Simulation summary

* tetragonal AuPtPdNi (P4mm): DFT-r2SCAN quadrupole coupling size (Au) 15.0 MHz, highest NQR line (Au) 7.51 MHz
* monoclinic In2Au2Ba (C2/m): DFT-r2SCAN quadrupole coupling size (Au) 273 MHz, highest NQR line (Au) 149 MHz